Simulation summary

At the PET-MAD-S 1.6 (machine-learned potential) level, orthorhombic ordered Zr2Ta0.5Nb0.5MoN4 (Fmm2) shows a V/N of 11.1 Å^3/atom.